Simulation summary

compound & space group & case & theory & remark & result \\
\hline
Nb4N3 & I4/mmm & interstitial Cl, most stable site, Cl next to 6 Nb and 12 N, Cl taken from HCl with release of H2 & RPBE on rescaled r2SCAN geometries & not checked against measurements & dissolution energy neglecting zero-point vibrations 4.00 eV; E_sol incl. r2SCAN ZPE 4.00 eV \\
glassy La2O3 & - & one He atom, deepest energy well in a single cell, centered 0.63 Å from the closest atom of the undisturbed matrix, with a closest contact of 2.69 Å between He and La & r2SCAN on r2SCAN+rVV10 geometries & not checked against measurements; a learned potential made the glass; bonds of the glass change; counted from a lower form of the glass & energy of solution from the gas phase (negative if energetically favourable) 0.27 eV \\
Ta4N5 & I4/m & interstitial Ti & RPBE on r2SCAN geometries & not checked against measurements & dissolution energy of Ti, referenced to bulk Ti -0.75 eV \\
Ti2N & P42/mnm & Zn_{Ti}, chemical-potential range limited by precipitation of the pure elements or by vacancies forming spontaneously, without other compounds as competing phases & optB86b-vdW on r2SCAN geometries & not checked against measurements & dissolution energy of Zn from bulk Zn (Ti-rich) 3.17 eV; dissolution energy of Zn from bulk Zn (N-rich) 0.99 eV \\
NbAl3 & I4/mmm & Ga_{Nb}, chemical-potential range limited by precipitation of the pure elements or by vacancies forming spontaneously, without other compounds as competing phases & r²SCAN & not checked against measurements & dissolution energy of Ga from bulk Ga (Nb-rich) 3.80 eV; dissolution energy of Ga from bulk Ga (Al-rich) 1.87 eV \\
CoSi & P213 & V_Co–H complex, H with 2 Co and 1 Si neighbors, including Co vacancy formation, chemical potentials from gaseous H2 for H and the pure element for Co & r2SCAN+rVV10 on rescaled r2SCAN geometries & not checked against measurements & dissolution energy neglecting zero-point vibrations 1.93 eV; E_sol incl. r2SCAN ZPE 1.98 eV \\
single interstitial Co atom in a-Ta2O5 & - & charge state +1, E_F at midgap, averaged over the lowest-energy site of each cell & r2SCAN+rVV10 on r2SCAN geometries & not checked against measurements; a learned potential made the glass & heat of solution relative to bulk Co 0.07 eV; E_sol vs. isolated Co atom -4.82 eV \\
single interstitial Sn atom in a-ZrO2 & - & charge state +1, E_F at midgap, averaged over the lowest-energy site of each cell & DD-PBE0 on r2SCAN geometries & not checked against measurements; a learned potential made the glass; charge or spin leaves the guest in some cells & E_sol vs. isolated Sn atom -1.58 eV \\
single interstitial Pt atom in a-TiB2 & - & largest-void insertion with ionic relaxation, mean of the per-site values & PBEsol on r2SCAN geometries & not checked against measurements; a learned potential made the glass; the glass settled further at some sites; an estimate, as the glass settled further at some sites & heat of solution relative to bulk Pt -0.67 eV \\
single interstitial Rh atom in a-GeS2 & - & charge state +2, E_F at midgap, averaged over the lowest-energy site of each cell & PBEsol on r2SCAN geometries & not checked against measurements; a learned potential made the glass; the guest binds to a flaw of the glass in some cells; an electronic state is unsure; charge or spin leaves the guest in some cells; the glass settled further in some cells & heat of solution relative to bulk Rh 1.25 eV; E_sol vs. isolated Rh atom -5.42 eV \\
ZrN & Fm-3m & In_{Zr}, chemical-potential range limited by precipitation of the pure elements or by vacancies forming spontaneously, without other compounds as competing phases & optB86b-vdW on r2SCAN geometries & not checked against measurements & dissolution energy of In from bulk In (Zr-rich) 4.95 eV; dissolution energy of In from bulk In (N-rich) 2.13 eV \\
W2C & P-31m & Zn on W's site & optB86b-vdW on r2SCAN geometries & not checked against measurements & defect formation energy of dissolved Zn, chemical potentials fixed by bulk Zn and bulk W 1.31 eV \\
TaSi2 & P6222 & V_Ta–C complex, 4 Si around C, vacancy creation plus C insertion, diamond and elemental Ta reservoirs & PBEsol on rescaled r2SCAN geometries & not checked against measurements & dissolution energy neglecting zero-point vibrations 5.72 eV \\
Nb & Im-3m & Y_{Nb} & optB86b-vdW on r2SCAN geometries & not checked against measurements & dissolution energy of Y, referenced to bulk Y 1.44 eV \\
MoN & Pnma & Ca_{Mo} & optB86b-vdW on r2SCAN geometries & not checked against measurements; the perfect host can distort, which makes this less sure & defect formation energy of dissolved Ca, chemical potentials fixed by bulk Ca and bulk Mo -0.24 eV \\
Re & P63/mmc & Mg_{Re} & r²SCAN & not checked against measurements & dissolution energy of Mg, referenced to bulk Mg 1.48 eV \\